Calculated properties

WSeS, atomically thin sheet
functional: PET-OMAD-S+D3(BJ) (machine-learned potential)
remark: doubtful: the cell and its end members may not have kept one structure
mixing energy relative to isostructural WSe2 and WS2 sheets: -4.482 meV/atom

CoPtNi [Imm2, orthorhombic], (010) face, 3.6 Å thin film
functional: vdW-DF-cx
remark: doubtful: it includes the strain energy of another functional's geometry
γ_surf: 2.8 J m⁻²

SbBN2 [P-3m1], neutral Sb vacancy, 32-atom cell
functional: SCAN
largest local magnetic moment (spin contribution): 0.723 μ_B

InGaNAs [P3m1, trigonal], (11-20) face, 3.8 Å thin film
functional: DFT (LDA)
theoretical E_g (direct): 1.793 eV

PtPdSi2 [Pmn2_1, orthorhombic], (010) face, 11.1 Å thin film
functional: DFT (PBEsol)
average DOS within approximately ±0.2 eV of the Fermi level: 0.307 states/eV per atom

MgPb2SSe2 [P-3m1, trigonal], neutral S vacancy, 24-atom supercell, elemental reference states
functional: DFT (r2SCAN)
E_form: 2.4 eV

GaAlP2 [P3m1, trigonal], (11-20) face, 5.8 Å thin film
functional: DFT (LDA)
remark: doubtful: it includes the strain energy of another functional's geometry
γ_surf: 1.0 J m⁻²

Ga3Al2Sb5 [I-4m2], (100) surface, 8.8 Å film
functional: MACE-MPA-0+D3(BJ) (machine-learned potential)
γ_surf: 0.7 J m⁻²